DFT results

* amorphous Si3N4 with 4.3 NH2 and 4.3 NH per nm², reaction N-H* + HfCp2Cl2 → N-Hf(C5H5)2Cl* + HCl (HfCp2Cl2 = dichlorobis(cyclopentadienyl)hafnium) at a full inhibitor layer of acetylacetone (enol) (bound by Hacac + NH2* → C5H7O2* + NH3; 3.4 per nm²), less one molecule per cell,, 1.16 nm² cell, gas at 10 Pa: transition-state theory on optB88-vdW//r2SCAN+rVV10 (remark: not checked against measurements; from a constrained structure, not a true saddle; its edge-sharing tetrahedra may be unusually reactive; one patch of a glass that a learned potential made; the products lie above the transition state; the slab has a lower form; with estimated vibrations) Arrhenius activation energy of the reaction from the adsorbed state (250 °C) 2.72 eV, log10 of the rate constant of the reaction from the adsorbed state in s⁻¹ (250 °C) -14.9, log10 of the reaction probability per collision (250 °C) -21.4
* a-SiO<sub>2</sub> (4.1 OH/nm²), reaction O-H* + MoCl5 → O-MoCl4* + HCl at a full inhibitor layer of benzotriazole (bound by benzotriazole + OH* → C6H4N3* + H2O; 2.1 per nm²), less one molecule per cell,, 1.45 nm² supercell, gas pressure 10 Pa: transition-state theory on HSE06-D3(BJ)//r2SCAN+rVV10 (remark: not checked against measurements; one patch of a glass that a learned potential made; the reference layer relaxed to a lower form; the slab has a lower form; with estimated vibrations) Arrhenius activation energy of the reaction from the adsorbed state (400 °C) 0.84 eV, log10 of the rate constant of the reaction from the adsorbed state in s⁻¹ (400 °C) 6.9, log10 of the reverse rate constant in s⁻¹ (400 °C) 10.4, log10 of the reaction probability per collision (400 °C) -3.5